Simulation summary

compound  symmetry  case  method  remark  result
amorphous ternary oxide containing indium and zinc in a mole ratio of 5 to 1  -  O atom (bonded to 4 In; 3.03 Å from the defect) (the higher in shift of 2 such) at an O vacancy holding one H (charge +1; as H on metal; the missing O was bonded to 3 In and 1 Zn; nearest metals In at 2.0 Å, Zn at 2.5 Å, In at 2.6 Å, In at 2.8 Å and In at 3.0 Å)  r2SCAN  not checked against measurements; a learned potential made the glass; without the cell's charged background, about 0.2 eV higher per unit of positive charge; with the core hole its sign may differ  O 1s binding energy shift without final-state effects, relative to the O average in the defect-free film 0.88 eV; initial-state O 1s core-level binding energy shift relative to the same atom in the defect-free structure 0.19 eV
the reaction N2* → 2 N* on Si/Ti-terminated C54-TiSi2(131) (axes a < b < c)  -  -  RPBE//rev-vdW-DF2  -  transition-state energy relative to the adsorbed reactant 0.86 eV; E_TS relative to the gas-phase reactant 0.72 eV
antipolar orthorhombic (Pbca) HfO2 doped with 18.8 cat.% Ga, charge-compensated by oxygen vacancies on 4.69% of the O sites  -  stress-free, Hf26Ga6O61 SQS supercell, one configuration  r2SCAN+rVV10  -  cell volume normalised by the number of cation sites 32.28 Å3
B-Ta2O5  C2/c  Si_{O} defect, Wyckoff position 4e, coordinated by 2 Ta at 1.91 Å on average  r2SCAN with HSE06 band edges  an unsure finite-size correction  zero-phonon energy for hole capture at a centre of charge +4 3.38 eV; Franck–Condon relaxation energy on hole trapping by the +4 charge state 1.54 eV; average phonon energy for hole capture in charge state +4 60 meV; lower bound on the Huang–Rhys factor S for hole capture in charge state +4 25.7; classical barrier ΔE_b for non-radiative hole capture in the +4 charge state 0.55 eV; free-to-bound emission linewidth at 300 K (hole capture in charge state +4) 0.79 eV